{"formula": "Mg2O3Zn", "sg": "Immm, #71", "case": "gallium incorporated on the zinc sublattice (Ga(Zn)), 1 out of 5", "xc": "PBE", "ΔE_sub [eV]": 1.31}